Calculated properties

Within r2SCAN+rVV10, a Zr atom (bonded to 3 N and 2 C, and to 2 O of the surface) of intact adsorbed ZrCp(NMe2)3 on hydroxylated m-ZrO2(-111) at a bridging OH coverage of 4.5 nm⁻² (adsorbed at an areal density of 0.75/nm²) (remark: partly dissociated, with a bond stretched by over 18%; a bond of the surface opens) is found to have a min. Zr-N bond distance of 2.13 Å, a longest Zr–N bond length of 2.25 Å, a min. Zr-C bond distance of 2.61 Å, a longest Zr–C bond length of 2.84 Å, a smallest r(Zr–O) to a substrate atom of 2.11 Å and a largest Zr(adsorbate)–O(surface) bond distance of 2.39 Å.